Calculated properties

formula; system; theory; remark; ⁶⁷Zn quadrupole coupling constant (C_Q) [MHz]
low-density a-InGaZnO4 (ρ = 5.53 g/cm³); "Zn atom (bonded to 4 O; 2.77 Å from the defect) at interstitial H (charge -1; as H on metal; nearest metals Ga at 1.5 Å, Ga at 2.5 Å, Zn at 2.8 Å, Ga at 3.3 Å and Ga at 3.4 Å)"; HSE06 on r2SCAN geometries; "such values missed their lab check; a learned potential made the glass; usually not the lowest form at this charge; includes a lasting rearrangement of the glass"; -15.0